Simulation summary

compound	case	theory	remark	result
HF-induced splitting of SiF3-OSiH3 (SiO2 model cluster) at its Si–O bond under aqueous conditions	4 further explicit waters, etchant at 1 mol/L, associative path	PBE0-D3(BJ)/SMD//B3LYP-D4	this method missed its lab check; no saddle was found, so a constrained structure stands in for it	relative Gibbs energy of TS1 (Si-F bond forming and H transfer, 25 °C, separated reactants taken as zero) 28.4 kJ mol⁻¹
reaction in which HO2⁻ in water oxidizes the silicon–silicon bond of the Si model cluster Si(SiH3)F2-SiH3	4 further explicit waters, etchant at 1 mol/L, multistep oxidation	ωB97M-V/C-PCM//B3LYP-D4	this method missed its lab check; no saddle was found, so a constrained structure stands in for it; in ωB97M-V/SMD it lies below a neighboring minimum, so is no barrier from that side	ΔG_TS1 relative to the sum of the isolated reactants (Si–O bond making, T = 25 °C) 18.7 kJ mol⁻¹
aqueous-phase W–O bond scission in the WO3 cluster model WO2(OH)-OWO2OH by CH3COOH	3 further explicit waters, etchant at 1 mol/L, a path on which the metal first binds the new group	ωB97M-V/SMD//B3LYP-D4	this method missed its lab check; includes the metal's uptake of water; the metal may hold too few waters; forms with a further bridge, which can be much lower, were left out	ΔG_TS1 relative to the sum of the isolated reactants (W–O bond making, T = 25 °C) -26.4 kJ mol⁻¹; Gibbs free energy at 25 °C of intermediate Int1 (after the metal binds a new ligand other than water, before bond cleavage) referenced to the infinitely separated reactants -43.1 kJ mol⁻¹; G_rel of the 2nd TS (H transfer, 25 °C, reference: reactants at infinite separation) -25.6 kJ mol⁻¹; Gibbs free energy of the second intermediate (bond intact, new non-water ligand on the metal) relative to the separated reactants at 25 °C -28.5 kJ mol⁻¹; ΔG(TS3, W–O cleavage) vs. separated reactants at 25 °C -0.7 kJ mol⁻¹
the aqueous cleavage of the Si-O bond of Si(GeH3)3-OH (a cluster model of SiGe) by acid hydrolysis with H3O⁺	3 further explicit waters, etchant at 1 mol/L, associative path	r²SCAN-D4/SMD//B3LYP-D4	this method missed its lab check; in ωB97M-V/SMD it lies below a neighboring minimum, so is no barrier from that side; probably too high, as the hydronium must stay beside the bond	relative Gibbs energy of TS1 (Si-O bond forming and H transfer, 25 °C, separated reactants taken as zero) 65.6 kJ mol⁻¹; relative Gibbs energy of TS2 (Si-O cleavage and H transfer, 25 °C, separated reactants = 0) 66.9 kJ mol⁻¹